First-principles data

- NbRh in P4/mmm: PBEsol bulk modulus 246 GPa
- MoNbTi₂O₈ in C2/m, (010)-plane biaxial strain: -3%: PBE DOS near EF (about ±0.4 eV) 0.391 states/eV per atom, spin polarisation of the electronic states near the Fermi level 27.74 %, maximum spin magnetic moment on a single atom 1.460 μ_B
- strontium zinc oxide in P4/mmm: rigid-ion Morse (force field) lowest ω_opt(Γ) (< 0 if imaginary) -234.0 cm^-1
- Sr₂HfSnO₆ in P4/m: r2SCAN hole effective mass mh* harmonically averaged over directions 1.166 m0
- HfSnO₄ in Pmma, -4.5% biaxial strain in (100), no Poisson relaxation: PBEsol electron band mass 0.76 m0
- gallium phosphide, two-dimensional crystal: PBE (remark: without LO-TO splitting) ω_max(Γ) 428 cm^-1
- Zr₂TiN₃ in C2/m: PBE V/N 11.3 Å³/atom
- Ti₃V₂CN₄ in R3̄m: r2SCAN (remark: doubtful: it includes the strain energy of another functional's geometry) formation energy from the elements -1.52 eV atom⁻¹
- Na₃Li₃CdBr₈ in C2/m: PET-MAD-S 1.6 (machine-learned potential) V/N 25.2 Å³/atom
- B2 cobalt aluminide: PBEsol DOS near EF (about ±0.2 eV) 0.443 states/eV per atom, average Fermi velocity 3.135 10⁵ m/s
- PbZnI₄ in P3m1, (0001)-plane biaxial strain: -2.4%: PBE+D3(BJ) length of lattice vector a 4.121 Å, unit-cell parameter c 14.22 Å, crystallographic density Dx 6.194 g/cm^3, mean distance to the closest neighbouring atom 3.027 Å, minimum first-shell coordination distance d_min of Pb 3.188 Å, longest center-to-vertex distance in the Pb coordination polyhedron 3.189 Å
- MnVAs₂ in P3̄m1: PBEsol DOS near EF (about ±0.2 eV) 0.792 states/eV per atom, average Fermi velocity 2.695 10⁵ m/s, spin polarisation of the electronic states near the Fermi level -16.42 %, maximum spin magnetic moment on a single atom 2.401 μ_B